{"compound": "gaseous SbMe2(NHtBu)", "system": "name: (tert-butylamido)dimethylantimony", "method": "ωB97M-V//ωB97X-D3(BJ)", "remark": "the ion is at best metastable", "Sb 5p share of the extra electron's orbital in the relaxed anion [%]": 57, "N 2p share of the extra electron's orbital in the relaxed anion [%]": 17, "C 2p share of the extra electron's orbital in the relaxed anion [%]": 10, "root-mean-square radius of the extra electron's orbital in the relaxed anion [Å]": 2.3}